Calculated properties

compound	symmetry	system	theory	magnetic moment of Li (at the transition state) [μB]	relaxation volume (at the transition state) [Å³]	shortest Li-Al distance (at the transition state) [Å]	shortest Li-Ta distance (at the transition state) [Å]
Ta2AlC	P63/mmc, #194	vacancy-assisted Li migration, occupying the Al lattice site, associated with a missing Al atom	r2SCAN	0	2.3	2.46	2.64